Calculated properties

r²SCAN on r²SCAN+rVV10 geometries gives a Cl atom (bonded to 3 Ta of the surface) of reacted SiMe3Cl (split into C2H6Si (on Ta), CH3 (on Ta) and Cl (on Ta)) on bare θ-TaN(0001), ending in Ta (adsorbed at an areal density of 1.12/nm²) (remark: the surface is metastable, as it has a lower form; other products may be lower) a Bader atomic charge q(Cl) in the electronic ground state of -0.73 e, a Bader charge of Cl with the core hole (hole charge included) of -0.19 e and an increase in the adsorbate's Bader electron population with the core hole (an overestimate of the charge transfer) of 0.58.